compound	symmetry	case	theory	remark	result
fluorinated α-Al2O3(0001), with 15.3 bridging F per nm²	-	recoil ejection of AlF from the surface, kick along the outward normal to the group AlF as a whole with ligands that it shared with its neighbours, which has 3 Al-O, 2 Al-F and 1 F-Al bonds to the surface and whose Al lies 0.84 Å below the highest atom, 1.37 nm² cell at 0 K	r2SCAN+rVV10 on r2SCAN geometries	not checked against measurements	energy cost of removing a neutral AlF group with both fragment and surface held rigid 14.15 eV
gas-phase dissociative ionization e⁻ + InPhCl2 → InCl2⁺ + Ph + 2 e⁻	-	-	r2SCAN-D4//ωB97X-D3(BJ)	not checked against measurements	reaction threshold energy from thermochemistry at 0 K 11.04 eV
amorphous Si3N4 with 4.3 NH2 and 4.3 NH per nm²	-	reaction [C2F3O2]* + Hf(NMe2)4 → NMe2* + [C2F3O2]Hf(NMe2)3 (Hf(NMe2)4 = tetrakis(dimethylamido)hafnium) at a full inhibitor layer of CF3COOH (bound by CF3COOH + NH2* → C2O2F3* + NH3; 3.4 per nm²), less one molecule per cell,, 1.16 nm² cell	optB88-vdW//r2SCAN+rVV10	not checked against measurements; its edge-sharing tetrahedra may be unusually reactive; one patch of a glass that a learned potential made; the slab has a lower form	final-state energy with products adsorbed, relative to reactants at infinite separation -1.64 eV; reaction energy to the fully separated products, referenced to the separated reactants -0.80 eV
isolated neutral P–Y atom pair	-	lowest unrestricted SCF solution located	scalar-relativistic r2SCAN	-	⟨S²⟩(R = 1.1 Å) 2.00; ⟨S²⟩(R = 1.2 Å) 2.00; ⟨S²⟩(R = 1.3 Å) 2.00; ⟨S²⟩(R = 1.4 Å) 2.00; ⟨S²⟩(R = 1.5 Å) 2.00; ⟨S²⟩(R = 1.6 Å) 2.01
SiH3N(C(CH3)(NCH3))(CH3) adsorbed on Cu(111)	-	-	r2SCAN+rVV10//rev-vdW-DF2	the same calculation in rev-vdW-DF2 missed its lab check; some starts fell apart, so it may be short-lived	adsorption energy E_ads (negative = bound) -1.48 eV; E_f (vs. CH₄(g), NH₃(g), SiH₄(g), H₂(g)) 3.39 eV
monoclinic (P21/c) ZrO2 with Lu on 12.5% of the cation sites and Ta on 12.5% of the cation sites	-	stress-free, one quasi-random Zr24Lu4Ta4O64 cell	r2SCAN+rVV10	-	mean atomic charge of Lu from Bader analysis 2.21 e; mean atomic charge of Zr from Bader analysis 2.68 e; mean atomic charge of Ta from Bader analysis 3.03 e; mean atomic charge of O from Bader analysis -1.33 e
reaction Rh(s) + Zn(C2H5)2(g) → RhZn(s) + 3/2 C(s) + 5/2 CH4(g)	-	-	r2SCAN+rVV10//rev-vdW-DF2	this method missed its lab check, putting depositions too far uphill	reaction energy from total electronic energies -3.35 eV; reaction Gibbs energy at 200 °C with all gaseous species at partial pressures of 1 bar -4.09 eV; reaction Gibbs energy at 300 °C with all gaseous species at partial pressures of 1 bar -4.23 eV; reaction Gibbs energy at 400 °C with all gaseous species at partial pressures of 1 bar -4.36 eV
the gas-phase ion-pair formation e⁻ + CuF(OH) → Cu(OH)⁺ + F⁻ + e⁻	-	-	PBE0-D3(BJ)//ωB97X-D3(BJ)	not checked against measurements	reaction threshold energy from thermochemistry at 0 K 9.86 eV
free-standing brookite TiO₂ nanosheet with (001) faces and 6 cation layers	-	Miller indices referred to a 9.2 × 5.4 × 5.1 Å cell, under -2% biaxial strain, clean surfaces	one-shot HSE06 on r2SCAN+rVV10 orbitals and geometries	not checked against measurements; one-shot gaps come out too wide in this compound; the k-mesh can miss a band edge	Eea relative to the bulk conduction-band edge (mean of both sides) 4.01 eV
gas-phase dissociative electron attachment e⁻ + VO(OMe)2 → VO(OMe)⁻ + OCH3	-	-	PBE0-D3(BJ)//ωB97X-D3(BJ)	not checked against measurements	reaction threshold energy from thermochemistry at 0 K 2.75 eV
CH₃CH(CH₃)C(CH₃)CH₃* → CH₃C(CH₃)C(CH₃)CH₃* + H* on the Al-terminated RuAl(100) surface	-	-	harmonic transition-state theory on RPBE//rev-vdW-DF2	-	base-10 logarithm of the forward reaction rate constant in s⁻¹ at 200 °C 3.5; base-10 logarithm of the forward reaction rate constant in s⁻¹ at 300 °C 5.2; base-10 logarithm of the forward reaction rate constant in s⁻¹ at 400 °C 6.5; log10 of the reverse rate constant in s⁻¹ at 300 °C, per site at unit coverages 9.2
adsorbate-free InN(112̄0)	-	reaction Ge (adatom) + In (top layer) → Ge (top layer) + In (adatom) (an adatom's exchange into the top layer), 1.40 nm² surface cell	transition-state theory on r2SCAN+rVV10	not checked against measurements	log10 of the rate constant in s⁻¹ at 400 °C 7.1; log10 of the rate constant in s⁻¹ at 550 °C 8.1; log10 of the rate constant in s⁻¹ at 700 °C 8.8
molybdenum (Mo)	No. 229	O–vacancy complex, vacancies in thermal equilibrium, H₂O and H₂ partial pressures of 1 bar each, neglecting compound formation	r2SCAN+rVV10 on rescaled r2SCAN geometries	not checked against measurements	common logarithm of the equilibrium O-to-host atom ratio in solid solution at 100 °C -33.9; common logarithm of the equilibrium O-to-host atom ratio in solid solution at 400 °C -19.4; common logarithm of the equilibrium O-to-host atom ratio in solid solution at 800 °C -12.4
wurtzite Al₀.₇₅Sc₀.₂₅N:Hf with 6.25% cation-site substitution and 2.08% of cation sites vacant for charge compensation	-	(0001) film, -1% biaxial strain, one Al₃₂Sc₁₂Hf₃N₄₈ SQS	r2SCAN+rVV10	-	cell volume per cation 22.66 Å³; axial ratio c/a 1.537; average internal structural parameter u 0.3987; mean biaxial stress (tension positive) -3.2 GPa
amorphous In-Zn oxide (In:Zn = 1:3)	-	O atom (bonded to 1 In and 2 Zn at 1.88 to 2.12 Å), defect-free, quenched sample 2	HSE06 on r2SCAN geometries	such values missed their lab check; a learned potential made the glass	oxygen-17 quadrupolar coupling C_Q 3.66 MHz
rhodium (Rh)	No. 225	freestanding (111) thin film (t = 1.76 nm), 8 atomic planes, ordered array of 8 F adatoms per nm² on the upper surface, at 300 K, current flow in the [101̄] direction, resolved by projecting onto atom-centered spheres	DFT-r2SCAN	-	fraction of the ballistic conductance carried by layer 6 from the top 11.0 %; fraction of the ballistic conductance carried by layer 7 from the top 13.2 %; fraction of the ballistic conductance carried by layer 8 from the top 14.4 %
the reaction Co(PF3)4* → Co(PF3)3* + PF3* on Al/Co-terminated CoAl(110)	-	-	optB88-vdW//rev-vdW-DF2	this method puts whole depositions too far uphill	reaction energy relative to isolated adsorbed species, without coadsorbate interactions -1.44 eV
gas-phase ion-pair production with cation rearrangement (e⁻ + MoH₂Cl₃ → MoH₂Cl₂⁺ + Cl⁻ + e⁻)	-	-	B2GP-PLYP-D3(BJ)//ωB97X-D3(BJ)	not checked against measurements; a ground state's spin is unsure	reaction threshold energy from thermochemistry at 0 K 8.53 eV
bare Ru(0001) surface	-	reaction Ru(chd)(CO)3 → Ru(chd)(CO)2* + CO* (Ru(chd)(CO)3 = tricarbonyl(1,3-cyclohexadiene)ruthenium) at a full inhibitor layer of bis(dimethylamino)dimethylsilane (bound by SiMe2(NMe2)2 → SiC6H17N2* + ½ H2; 1.9 per nm²), less one molecule per cell,, 1.57 nm² surface unit cell, gas-phase pressure of 10 Pa	transition-state theory on rev-vdW-DF2//r2SCAN+rVV10	not checked against measurements; an unconfirmed saddle; with estimated vibrations	Arrhenius activation energy at 250 °C, relative to the adsorbed state 0.06 eV; log10 of the rate constant from the adsorbed state in s⁻¹ at 250 °C 12.5; base-10 logarithm of the reverse rate coefficient in s⁻¹ at 250 °C 9.7; log10 of the site-normalized forward reaction rate in s⁻¹ at 250 °C, treating the reaction as irreversible 4.2
gaseous Zr(SH)	-	name: (sulfanyl)zirconium	ωB97M-V//ωB97X-D3(BJ)	not checked against measurements; spin-contaminated	VDE (rearranged anion) 1.58 eV
amorphous InGaZnO4 of low density (5.53 g/cm³)	-	O atom (bonded to 3 Ga; 3.58 Å from the defect) at interstitial H (charge -1; as H on metal; nearest metals Zn at 1.6 Å, Zn at 1.7 Å, In at 3.2 Å, In at 3.4 Å and Zn at 3.4 Å)	DFT-r2SCAN	such values missed their lab check; a learned potential made the glass; usually not the lowest form at this charge	oxygen-17 quadrupolar coupling C_Q 5.62 MHz; EFG asymmetry parameter η 0.12
gas-phase reaction Y(OiPr)3 + H2O → Y(OH)(OiPr)2 + iPrOH	-	-	ωB97M(2)//PBE0-D3(BJ)	not checked against measurements	298 K reaction enthalpy 7.3 kJ/mol
Hf2Ni3Si4	Cmce	r2SCAN structure, axes a < c < b	DFT-r2SCAN	-	Fermi velocity averaged over the Fermi surface 4.20 ×10⁵ m/s
intermediate in the gas-phase ligand-exchange reaction YCl₃ + AlH₃ → YHCl₂ + AlH₂Cl	-	singlet state, old and new bonds both present	r2SCAN-D4//ωB97X-D3(BJ)	not checked against measurements	H − H(separated reactants) at 298 K -152.6 kJ/mol